Simulation summary

MoCl5 adsorbed on clean Ge(100)-(2×2), primitive cell, buckled dimers, non-dissociative adsorption, θ = 0.78 nm⁻² by RPBE-D3//r2SCAN+rVV10 (remark: the same calculation in r2SCAN+rVV10 missed its lab check) -> adsorption energy, defined as E(adsorbate/surface) − E(surface) − E(free adsorbate) -2.41 eV
adsorbed CH4 on Al/Co-terminated CoAl(110) by optB88-vdW//rev-vdW-DF2 (remark: the same calculation in rev-vdW-DF2 missed its lab check) -> energy of adsorption (negative = exothermic) -0.15 eV
HCOOH adsorbate on a clean AlN(10-10) substrate, non-dissociative adsorption, θ = 1.08 nm⁻² by ωB97M-V//r2SCAN+rVV10 (remark: not checked against measurements; at best metastable, as a reacted form is lower in r2SCAN+rVV10) -> adsorption energy, defined as E(adsorbate/surface) − E(surface) − E(free adsorbate) -2.52 eV
adsorbed RuI3 on Al-terminated RuAl(100) by r2SCAN+rVV10//rev-vdW-DF2 (remark: the same calculation in rev-vdW-DF2 missed its lab check; some starts fell apart, so it may be short-lived) -> energy of adsorption (negative = exothermic) -5.28 eV, E_f [reference phases: Ru(s), HI(g), H2(g)] -3.98 eV
Si2H6 adsorbate on the Si termination of hexagonal MoSi2(10-11) by rev-vdW-DF2 (remark: this method missed its lab check) -> energy of adsorption (negative = exothermic) -0.39 eV, ΔE_form (ref. SiH4(g) and H2(g)) -0.28 eV
octafluorocyclobutane adsorbed on bare MgO(100), non-dissociative adsorption, θ = 0.71 nm⁻² by RPBE-D3//r2SCAN+rVV10 (remark: not checked against measurements) -> adsorption energy, defined as E(adsorbate/surface) − E(surface) − E(free adsorbate) -0.27 eV
CH2CHNH2 adsorbed on the (010) surface of NiSi with mixed Ni/Si termination (lattice parameters b < a < c) by rev-vdW-DF2 (remark: this method missed its lab check) -> energy of adsorption (negative = exothermic) -2.40 eV, formation energy (gas-phase references: CH4, NH3, H2) 0.39 eV
adsorbed HCp on the (110) surface of CoSi2 terminated by both cobalt and silicon by r2SCAN+rVV10//rev-vdW-DF2 (remark: the same calculation in rev-vdW-DF2 missed its lab check) -> energy of adsorption (negative = exothermic) -1.90 eV, ΔE_form (ref. CH4(g) and H2(g)) 4.86 eV
acetic acid adsorbed on fluorinated α-Al2O3(0001), with 15.3 bridging F per nm², non-dissociative adsorption, θ = 0.73 nm⁻² by RPBE-D3//r2SCAN+rVV10 (remark: not checked against measurements) -> adsorption energy, defined as E(adsorbate/surface) − E(surface) − E(free adsorbate) -0.26 eV
bis(1-dimethylamino-2-methyl-2-propoxo)tin adsorbed on α-cristobalite SiO2(101) with 4.9 single silanols per nm², coverage 0.61 per nm², intact by RPBE-D3//r2SCAN+rVV10 (remark: the same calculation in r2SCAN+rVV10 missed its lab check; partly dissociated, with a bond stretched by over 18%) -> adsorption energy, defined as E(adsorbate/surface) − E(surface) − E(free adsorbate) -1.38 eV
Si(nPr)(OMe)3 adsorbed on bare Ru(0001), non-dissociative adsorption, θ = 0.63 nm⁻² by vdW-DF2 (remark: the same calculation in r2SCAN+rVV10 missed its lab check) -> adsorption energy, defined as E(adsorbate/surface) − E(surface) − E(free adsorbate) -1.09 eV
SiHCl3(ads) on freestanding ML-MoS2, non-dissociative adsorption, θ = 0.72 nm⁻² by HSE06-D3//r2SCAN+rVV10 (remark: not checked against measurements) -> adsorption energy, defined as E(adsorbate/surface) − E(surface) − E(free adsorbate) -0.59 eV
HNEt2 adsorbed on hydroxylated monoclinic HfO2(-111), with 2.3 terminal OH and 2.3 bridging OH per nm², non-dissociative adsorption, θ = 0.76 nm⁻² by ωB97M-V//r2SCAN+rVV10 (remark: not checked against measurements) -> adsorption energy, defined as E(adsorbate/surface) − E(surface) − E(free adsorbate) -1.59 eV
SiF4 adsorbed on bare Pt(111), coverage 0.94 per nm², intact by rev-vdW-DF2 (remark: the same calculation in r2SCAN+rVV10 missed its lab check) -> adsorption energy, defined as E(adsorbate/surface) − E(surface) − E(free adsorbate) -0.22 eV
SiBr2Cl2(ads) on TiSi2(021) (C49 structure, Si termination, a < c < b) by optB88-vdW//rev-vdW-DF2 (remark: the same calculation in rev-vdW-DF2 missed its lab check) -> energy of adsorption (negative = exothermic) -0.53 eV, formation energy referenced to gas-phase HCl, SiH4, HBr and H2 -3.69 eV
adsorbed SF6 on β-Si3N4(0001) with surface densities of 6.0 nm⁻² NH2 and 6.0 nm⁻² NH, non-dissociative adsorption, θ = 0.67 nm⁻² by r2SCAN+rVV10 (remark: not checked against measurements) -> adsorption energy, defined as E(adsorbate/surface) − E(surface) − E(free adsorbate) -0.26 eV
PF3 adsorbed on Si-terminated IrSi(011) (axes b < a < c) by rev-vdW-DF2 (remark: this method missed its lab check) -> energy of adsorption (negative = exothermic) -1.30 eV, formation energy (gas-phase references: HF, PH3, H2) -2.70 eV
N2 on a ScSi(010) surface terminated by both Sc and Si atoms (indexed with c < a < b) by rev-vdW-DF2 (remark: this method missed its lab check) -> energy of adsorption (negative = exothermic) -0.76 eV, ΔE_form (ref. NH3(g) and H2(g)) 0.92 eV
Zn(C2H5)2 on Zn/Ir(111) at an Zn precoverage of 15.5 atoms/nm², A = 1.03 nm² by optB88-vdW//rev-vdW-DF2 (remark: the same calculation in rev-vdW-DF2 missed its lab check on clean surfaces) -> energy of adsorption (negative = exothermic) -0.57 eV
adsorbed AlI3 on Al-terminated Al3Ti(110) by optB88-vdW//rev-vdW-DF2 (remark: the same calculation in rev-vdW-DF2 missed its lab check; some starts fell apart, so it may be short-lived) -> energy of adsorption (negative = exothermic) -2.38 eV, E_f [reference phases: Al(s), HI(g), H2(g)] -5.33 eV
aniline adsorbed on 4H-SiC(0001), with one H on each top Si atom, non-dissociative adsorption, θ = 1.02 nm⁻² by r2SCAN+rVV10 (remark: not checked against measurements) -> adsorption energy, defined as E(adsorbate/surface) − E(surface) − E(free adsorbate) -0.46 eV
AlH3(N(CH3)3) adsorbed on Al/Ni-terminated NiAl(110) precovered with 1.2 acac per nm², 1.64 nm² cell, acac: acetylacetonate by RPBE//rev-vdW-DF2 (remark: the same calculation in rev-vdW-DF2 missed its lab check on clean surfaces) -> energy of adsorption (negative = exothermic) -0.91 eV
Co(CO)3(NO) adsorbed on Co(0001) by optB88-vdW//rev-vdW-DF2 (remark: the same calculation in rev-vdW-DF2 missed its lab check; a ligand is bound by another atom than usual; some starts fell apart, so it may be short-lived) -> energy of adsorption (negative = exothermic) -2.75 eV, ΔE_form, energy zero set by solid Co and CH4, H2O, NH3 and H2 gases 5.49 eV
SiCl4 on NH2/OH/NH-terminated amorphous Si2N2O (1.7/3.4/3.4 groups per nm²), non-dissociative adsorption, θ = 0.85 nm⁻² by HSE06-D3//r2SCAN+rVV10 (remark: not checked against measurements; one small patch, and a learned potential made the glass; the surface is metastable, as it has a lower form) -> adsorption energy, defined as E(adsorbate/surface) − E(surface) − E(free adsorbate) -0.55 eV
F/monolayer WSe2 (freestanding), areal density of adsorbates: 0.66 nm⁻² by rev-vdW-DF2//r2SCAN+rVV10 (remark: not checked against measurements) -> adsorption energy, defined as E(adsorbate/surface) − E(surface) − E(free adsorbate) -1.89 eV, adsorption energy referenced to half a gas-phase F2 molecule -0.71 eV
EtSH adsorbed on bare Si0.5Ge0.5(100), with buckled dimers (p(2×2)), non-dissociative adsorption, θ = 0.82 nm⁻² by rev-vdW-DF2//r2SCAN+rVV10 (remark: the same calculation in r2SCAN+rVV10 missed its lab check; one random arrangement of the alloy) -> adsorption energy, defined as E(adsorbate/surface) − E(surface) − E(free adsorbate) -1.20 eV
atomic O adsorbed on bare Nb(110), coverage 0.81 per nm² by vdW-DF2 (remark: the same calculation in r2SCAN+rVV10 missed its lab check) -> adsorption energy, defined as E(adsorbate/surface) − E(surface) − E(free adsorbate) -7.61 eV, adsorption energy referenced to half a gas-phase O2 molecule -4.92 eV
Al(N(CH3)2)2I adsorbed on the Al-terminated γ-TiAl(110) surface by optB88-vdW//rev-vdW-DF2 (remark: the same calculation in rev-vdW-DF2 missed its lab check) -> energy of adsorption (negative = exothermic) -2.95 eV, ΔE_form, energy zero set by solid Al and CH4, NH3, HI and H2 gases -0.96 eV
cyclic adsorbate cyclo[C(CH2CH3)CH2CH2CHCHCH] on a Mo(111) slab by rev-vdW-DF2 (remark: this method missed its lab check) -> energy of adsorption (negative = exothermic) -2.56 eV, ΔE_form (ref. CH4(g) and H2(g)) 5.06 eV
atomic Cl adsorbed on Ni-terminated δ-Ni2Si(100) (axes b < a < c) by rev-vdW-DF2 (remark: this method missed its lab check) -> energy of adsorption (negative = exothermic) -3.56 eV, ΔE_form (ref. HCl(g) and H2(g)) -1.29 eV
BF3(ads) on bare monoclinic-phase ZrO2(-111), non-dissociative adsorption, θ = 0.75 nm⁻² by HSE06-D3//r2SCAN+rVV10 (remark: not checked against measurements) -> adsorption energy, defined as E(adsorbate/surface) − E(surface) − E(free adsorbate) -2.37 eV
aniline adsorbed on hydroxylated hexagonal La2O3(0001), with 10.0 OH per nm², non-dissociative adsorption, θ = 0.83 nm⁻² by r2SCAN+rVV10 (remark: not checked against measurements; one of several forms of this termination; the surface is metastable, as it has a lower form; a bond of the surface opens) -> adsorption energy, defined as E(adsorbate/surface) − E(surface) − E(free adsorbate) -1.11 eV